First-principles data

- H$_{4}$SnNCl$_{3}$ (R3, no. 146): DFT-HSE06 calculated E$_{g}$ (direct) 3.636 eV, directionally averaged hole effective mass (harmonic mean) 0.469 m_e